Computed values

When α-PbO₂-type TiO₂ with 2 Al substituted for Ti and 1 O vacancy per 8 formula units (lowest-energy config. found, stress σ = 0, s.g. P1) is calculated with r²SCAN+rVV10 (remark: not checked against measurements; a lower form of the α-PbO2-type cell exists; the α-PbO2-type cell's phonons weren't tested), the shortest lattice constant is 4.506 Å, the middle lattice constant is 4.872 Å, the longest lattice constant is 5.449 Å, the volume per formula unit is 29.87 Å³ and the largest displacement from an ideal site is 0.42 Å.
We ran r²SCAN+rVV10 on baddeleyite-type TiO2 with 6 Zr for Ti in 8 formula units (one quasi-random cell, stress-free, space group P1) (remark: not checked against measurements; the baddeleyite-type cell's phonons weren't tested) and found that its shortest lattice constant is 5.052 Å, its middle lattice constant is 5.153 Å, its longest lattice constant is 5.228 Å, its volume per formula unit is 33.58 Å³ and its largest displacement from an ideal site is 0.17 Å.
When brookite TiO2 with 2 Dy for Ti and 1 O vacancy in 16 formula units (lowest arrangement found, stress-free, space group P1) is calculated with r²SCAN+rVV10 (remark: not checked against measurements; the brookite cell is partly reconstructed; the brookite cell's phonons weren't tested), the shortest lattice constant is 5.220 Å, the middle lattice constant is 5.533 Å, the longest lattice constant is 9.506 Å, the volume per formula unit is 34.29 Å³ and the largest displacement from an ideal site is 0.65 Å.
We ran r²SCAN+rVV10 on brookite TiO2 with 2 Ca for Ti and 2 O vacancies in 8 formula units (lowest-energy config. found, stress σ = 0, s.g. P21) (remark: not checked against measurements; the brookite cell is probably only metastable; the brookite cell is partly reconstructed; the brookite cell's phonons weren't tested) and found that its shortest lattice constant is 5.231 Å, its middle lattice constant is 5.390 Å, its longest lattice constant is 10.644 Å, its volume per formula unit is 36.70 Å³ and its largest displacement from an ideal site is 1.39 Å.